## alpha-cristobalite SiO2 (101) surface, single silanol coverage 4.9 /nm², reaction O-SiH3* + H2O + H2O → O-SiH2(OH)* + H2 + H2O (co-reactant's ligand exchange; following O-H* + SiH3(NiPr2) → O-SiH3* + HNiPr2; the grafted Si is bonded to one O of the surface), 1.63 nm² surface cell
r2SCAN+rVV10 results
Bader atomic charge Q(Si) of the reacting atom in the transition-state structure: 3.07 e